DFT results

Task: estimate the r2SCAN, for the best-conducting or the mean polarisation result for ThRhSi3 (I4mm) (remark: above a zero of ε1 at 1.09 eV that is too damped to count).
Answer: Epl of the lowest plasmon mode (best-conducting or average polarization) 16.97 eV